Simulation summary

[HSE06] rhombohedral Zr-Ni-Sn compound Zr2Ni3Sn2(11-20) slab in R3m, 6.5-Å-thick slab: WF = 4.1 eV
[PBEsol] Pd-Pb compound PdPb2, thin film exposing the (100) face, thickness ≈ 14 Å, Ge substituted for the outermost Pb (remark: doubtful): DOS near E_F (about ±0.2 eV) = 0.633 states/eV per atom
[HSE06] orthorhombic barium tin telluride BaSn2Te3(110) slab in Pmc21, 12.3-Å-thick slab: specific surface energy = 0.3 J/m^2
[HSE06] TiFe3Al2 in P4/mmm: net magnetic moment μ = 0.4 μ_B/atom
[r2SCAN] tetragonal Ti-Ta-Co compound Ti2TaCo3 in P4/mmm: DOS near E_F (about ±0.2 eV) = 0.871 states/eV per atom
[N12] tetragonal Ti-Ni compound TiNi12 in I4/mmm, neutral missing Ni atom (12-fold site), 26-atom supercell, Ti-rich conditions (remark: doubtful: it includes the strain energy of another functional's geometry): formation energy = 1.2 eV
[r²SCAN+D3(BJ)] trigonal TaSn4S6Se4 in P3m1, Sb atom occupying a Sn lattice site (site 2 of 4), on 1 of 12 sublattice sites: lattice parameter a = 3.669 Å, lattice constant c = 30.35 Å, average nearest-neighbor distance at the 6-coordinate dopant site = 2.630 Å, relative change in mean atomic volume = 0.337 %
[SevenNet-0 (machine-learned potential)] rhombohedral Hf3Zr2C2N3 in R3m: modulus of rigidity (Hill average) = 117.3 GPa, E_Hill = 304.7 GPa, elastic tensor component C11 = 403.5 GPa, elastic tensor component C12 = 168.1 GPa, elastic tensor component C13 = 182.5 GPa, elastic tensor component C33 = 391.0 GPa
[r2SCAN] Ca2Pd3Bi in R-3m, Sr substituting for Ca, 25% Sr: lattice parameter a = 5.730 Å, lattice constant c = 13.66 Å, average nearest-neighbor distance at the 16-coordinate dopant site = 3.393 Å, relative change in mean atomic volume = 2.179 %
[TASK] cubic Sc-Ir-Al compound Sc2IrAl in Fm-3m, neutral missing Ir atom, supercell of 32 atoms: DOS near E_F (about ±0.4 eV) = 0.370 states/eV per atom
[HSE06] In3GaSb4 in Cm, Se substituting for Sb (site 6 of 8), 1 in 24 (remark: doubtful): substitution energy E_sub = -0.1 eV
[PBEsol] ScCoBN in P4/nmm, (100) surface, 9.9 Å film: specific surface energy = 2.6 J/m^2
[PBEsol] trigonal Hf-Ta-Nb compound HfTaNb in P3m1: lowest ω_opt(Γ) (< 0 if imaginary) = 90.56 cm^-1
[r2SCAN] monoclinic Mn-Rh-Pt compound MnRh3Pt(010) slab in P21/m, 7.6-Å-thick slab (remark: not the ground state; doubtful): specific surface energy = 2.3 J/m^2
[rev-vdW-DF2] orthorhombic Mg-Pd-Cu compound Mg3PdCu(100) slab in Cmcm, 6.7-Å-thick slab (remark: doubtful): DOS near E_F (about ±0.2 eV) = 0.369 states/eV per atom
[r²SCAN+rVV10] tetragonal Ti2TaNbAl11Hg in P4/mmm: DOS near E_F (about ±0.4 eV) = 0.398 states/eV per atom